DFT results

Compound	Symmetry	Theory	CIE 1976 lightness	a* coordinate in CIELAB color space	b*	CIE 1976 a,b chroma
hexagonal ZrNi<sub>2</sub>Zn	P6<sub>3</sub>/mmc	r2SCAN meta-GGA	76	4	3	5
rhombohedral Sr<sub>3</sub>Pd<sub>7</sub>Al<sub>2</sub>	R-3m	r2SCAN meta-GGA	80	0.00	6	6
tetragonal BaNiGa<sub>6</sub>	P4/mmm	r2SCAN meta-GGA	77	5	-6	7
Sc2MgAu4Zn	R-3m	r2SCAN meta-GGA	78	8	15	17
orthorhombic IrPtSi<sub>2</sub>	Pmc2<sub>1</sub>	r2SCAN meta-GGA	70	0.00	-3	3
body-centered cubic Pt	-	r2SCAN meta-GGA	91	1	5	5
monoclinic Zr<sub>5</sub>TiRh<sub>6</sub>	C2/m	r2SCAN meta-GGA	77	0.00	6	6
monoclinic V<sub>8</sub>GaC<sub>4</sub>	C2/m	r2SCAN meta-GGA	78	1	0.00	1
hexagonal CaGaSn	P6<sub>3</sub>/mmc	r2SCAN meta-GGA	81	1	0.00	1
tetragonal SrPdCuSn<sub>2</sub>	I-4m2	r2SCAN meta-GGA	70	6	-7	9
orthorhombic BaCuBi<sub>2</sub>	Cmcm	r2SCAN+rVV10	71	3	-1	3
orthorhombic Y<sub>2</sub>Zn<sub>5</sub>Ge	Cmcm	r2SCAN meta-GGA	77	3	1	3
tetragonal Sr<sub>2</sub>MgCu<sub>4</sub>Si<sub>3</sub>	P-4m2	r2SCAN meta-GGA	76	4	7	8
tetragonal SrRu<sub>2</sub>Ge<sub>2</sub>	I4/mmm	r2SCAN meta-GGA	70	-2	1	2
Nb4SnB2P	P-6m2	r2SCAN meta-GGA	77	2	3	4
cubic ScHfRhIr	F-43m	r2SCAN meta-GGA	68	8	7	11
tetragonal Ta<sub>4</sub>Ir	I4/m	r2SCAN meta-GGA	82	-1	3	3
TeSe	I4/m	r2SCAN+rVV10	81	1	-3	3
Ni5S4	I-42m	r2SCAN meta-GGA	79	0.00	7	7
orthorhombic Ti<sub>6</sub>NiC<sub>4</sub>	Cmcm	r2SCAN meta-GGA	73	-1	-2	2
monoclinic BaPtAuSb<sub>2</sub>	P2<sub>1</sub>/m	r2SCAN+rVV10	72	-1	-2	2
orthorhombic TiIrP	Pnma	r2SCAN meta-GGA	78	0.00	3	3
hexagonal Tc<sub>6</sub>PdPt	P-6m2	r2SCAN meta-GGA	85	0.00	-3	3
tetragonal Y<sub>2</sub>ScIn	P4/mmm	r2SCAN meta-GGA	78	3	17	17